At the HISS level, Co$_{2}$RhPd$_{12}$ intermetallic (C2/m, monoclinic) shows a calculated band gap of 0.00 eV. According to r²SCAN, a (001)-oriented surface of WMoIrAg intermetallic (Pmma, orthorhombic) (9.8 Å slab) has a surface energy per unit area of 2.92 J m-2.